First-principles data

γ-indium monoselenide (space group R3m, rhombohedral), Sn on the Se site (Sn_Se), 3a site, CN = 3 (In), d_avg = 2.65 Å
functional: r2SCAN+rVV10
d_NN(Sn–Se) at q = +2: 2.83 Å
Sn displacement from the ideal lattice site, charge state +2: 2.62 Å